Simulation summary

Within PBEsol+D3, Mg3CdO4 (space group Cmmm) is found to have a me* of 0.27 m_e.
LaScPt2Zn (space group I-4m2) (+3% biaxial strain in the (001) plane) was studied in PET-OMAD-S (machine-learned potential) (remark: without LO-TO splitting), where its highest phonon wavenumber at q = 0 (without LO–TO splitting) equals 234 cm-1.
W4Ru (space group I4/mmm, no. 139) was studied in MACE-MPA-0 (machine-learned potential), where its B0 equals 297 GPa.
hexagonal gadolinium oxide ((10-10) in-plane biaxial strain of -3.6%) was studied in DFT (r2SCAN), where its magnetic moment equals 2.80 μ_B/atom.
Within DFT (r2SCAN), Ti2RhPtPb2 (space group P-6m2, no. 187) (in the Ti2RhPtAl2 lattice) is found to have a lowest optical-branch frequency at the BZ center (negative for an imaginary mode) of 65.75 cm-1.
Within r2SCAN-L, ZrGaZn2 (space group I4/mmm) is found to have a ΔEf of -0.22 eV per atom.
Ni3PtAl4 (space group Pmmm, no. 47) (in the Ru3PtAl4 lattice) was studied in DFT (r2SCAN), where its electronic DOS in a window of about ±0.2 eV centered on the Fermi energy equals 0.387 states/eV per atom.
Ag6P2O6SeS (space group R3, no. 146) was studied in DFT (PBEsol), where its me* equals 0.34 m_e.
SrCaAg2Ga2 (space group P-3m1, no. 164) was studied in DFT (r2SCAN), where its ΔEf equals -0.39 eV per atom.
V5Pt (space group Cmmm, no. 65) was studied in DFT (r2SCAN), where its mean atomic volume equals 13.5 Å^3/atom.
Ag2CuVTe4 (space group P-42m, no. 111) was studied in hybrid DFT (HSE06), where its mean atomic volume equals 31.5 Å^3/atom.
Within N12, InAl2As2Sb (space group Imm2, no. 44) is found to have a mean atomic volume of 26.0 Å^3/atom.
CuAl7 (space group Fmmm, no. 69) (in the AgAl7 lattice) was studied in r2SCAN+SOC, where its electronic DOS in a window of about ±0.2 eV centered on the Fermi energy equals 0.335 states/eV per atom.
Within HSEsol, MAX-phase Mo2GaC is found to have a lowest optical-branch frequency at the BZ center (negative for an imaginary mode) of 83.76 cm-1.
Within DFT (LDA), Sc5InN6 (space group Pmmm) is found to have a calculated energy band gap of 0.37 eV.
Zr4As3PTe2Se2 (space group P1) was studied in DFT (PBEsol), where its calculated energy band gap equals 0.00 eV.
Within hybrid DFT (HSE06), Ag2HgSiTeSe3 (space group Pmn21, no. 31) (remark: doubtful: it includes the strain energy of another functional's geometry) is found to have a formation energy referenced to the Pmn21 phases of Ag2HgSiTe4 and Ag2HgSiSe4 of 15.59 meV per atom.
BeZn2STe2 (space group P63mc, no. 186) was studied in WC (remark: doubtful: it includes the strain energy of another functional's geometry), where its ΔEf equals -0.50 eV per atom.
CaZnCdGaAl (space group C2, no. 5) was studied in r2SCAN+D3(BJ)-ATM (remark: doubtful: it includes the strain energy of another functional's geometry), where its formation energy referenced to the Imm2 phases of CaZn2GaAl and CaCd2GaAl equals 17.26 meV per atom.
Within r2SCAN+SOC, Mg3Ir2RhIn3 (space group P-62m) is found to have a ΔEf of -0.31 eV per atom.
Within DFT (r2SCAN), CaAl2La (space group Fm-3m, no. 225) is found to have an electronic DOS in a window of about ±0.2 eV centered on the Fermi energy of 0.648 states/eV per atom, a ⟨vF⟩ of 4.927 10⁵ m/s, an arithmetic mean of the Voigt and Reuss shear moduli of 30.12 GPa, a Young's modulus (Voigt–Reuss–Hill average) of 74.03 GPa, an elastic constant C11 of 63.33 GPa and an elastic constant C12 of 36.59 GPa.
Within DFT (r2SCAN), Pb4SnS5 (space group C2/m) (remark: without LO-TO splitting) is found to have a highest phonon wavenumber at q = 0 (without LO–TO splitting) of 220 cm-1.
Within PET-OMAD-S (machine-learned potential), BeCuAlSe3 (space group Cm, no. 8) is found to have a mean atomic volume of 19.7 Å^3/atom.
Hf2Nb2CN3 (space group P-3m1, no. 164) was studied in DFT (r2SCAN), where its mean atomic volume equals 11.3 Å^3/atom.